Crystal; Space group; System; Theory; net magnetic moment μ [μ_B/atom]
CrAlF6; P4/mmm, No. 123; all spins aligned parallel; PBEsol+U; 0.38